Simulation summary

formula	space group	case	theory	calculated E_gap [eV]
GeNi2Si5Sr2	Amm2, no. 38	under 2 GPa pressure	r2SCAN	0.0
BaCu2GeS3Se	P1	-	PBEsol	0.8